Simulation summary

AsLa4SSb2 in No. 10; r2SCAN+rVV10; elastic constant C11 114 GPa; elastic constant C12 35.7 GPa; elastic constant C13 50.0 GPa; elastic constant C22 114 GPa; elastic constant C23 49.8 GPa; elastic constant C33 99.4 GPa
AuHoNi4 in No. 216; DFT-r2SCAN; reflectivity for light of wavelength 450 nm 58 %; reflectivity for light of wavelength 550 nm 65 %; reflectivity for light of wavelength 633 nm 66 %; reflectivity for light of wavelength 650 nm 66 %
Ag7La3Si4 in No. 12; DFT-r2SCAN; atomic volume 20.6 Å³ per atom
Cl6CrMnNa in No. 163; r2SCAN+U; in-plane (ab) hole effective mass 6.9 m₀; hole effective mass along [001] 10 m₀
AlBe4Np2Si3 in No. 115; DFT-r2SCAN; ρλ product along the least favorable axis 37.8 ×10⁻¹⁶ Ω m²; charge-current spin polarization P_j -19 %
CoPdTi in No. 12; DFT-r2SCAN; avg. Bader vol. (Ti) 9.7 Å³; avg. Bader vol. (Co) 13.8 Å³; avg. Bader vol. (Pd) 18.2 Å³
CaCuGe3Sr in No. 69; DFT-r2SCAN; main component V_zz of the EFG tensor at Sr -0.60 ×10²¹ V/m²; Sr quadrupolar asymmetry parameter η_Q 0.69; modulus of the strontium nuclear quadrupole coupling e²Qq/h 4.41 MHz; highest Sr NQR frequency 0.706 MHz; main component V_zz of the EFG tensor at Ca -0.05 ×10²¹ V/m²; Ca quadrupolar asymmetry parameter η_Q 0.87
HfO6Ti2 in No. 12; DFT-r2SCAN; number of electrons in occupied 5d states per Hf atom 1.5; occupied Hf 5d band centre relative to the VBM -3.09 eV; number of electrons in occupied 3d states per Ti atom 1.9; occupied Ti 3d band centre relative to the VBM -3.09 eV; number of electrons in occupied 2p states per O atom 4.9; occupied O 2p band centre relative to the VBM -2.17 eV
AuNSc3 in No. 167; DFT-r2SCAN; Sc 3d contribution to N(E_F) in states per eV per Sc atom 0.99; Au 5d contribution to N(E_F) in states per eV per Au atom 0.075; N 2p contribution to N(E_F) in states per eV per N atom 0.041
InPd2RuSc4 in No. 166; DFT-r2SCAN; ⟨q_Bader⟩(Sc) 1.53 e; ⟨q_Bader⟩(Ru) -1.90 e; ⟨q_Bader⟩(Pd) -1.60 e; ⟨q_Bader⟩(In) -1.03 e
Pd3Sn2P in Cmc21; DFT-r2SCAN; hyperbolic bandwidth 0.00 eV; average interband dielectric loss factor ε″ over the 800–2500 nm band 42
FeSiTi in No. 189; DFT-r2SCAN; elastic constant C11 292 GPa; elastic constant C12 74.3 GPa; elastic constant C13 126 GPa; elastic constant C33 200 GPa; elastic constant C44 149 GPa